Computed values

Formula, Symmetry, Case, Method, Result
AuBiTe, C2/c, +1.6% biaxial strain in the (001) plane, PBEsol0, calculated lowest direct band-gap energy E_dir 1.399 eV; E(ε) − E(0) 3.883 meV atom⁻¹; mean in-plane stress (negative in compression) 1.322 GPa
Sr2SOCl2, C2, -, HSE06+D3, calculated lowest direct band-gap energy E_dir 3.869 eV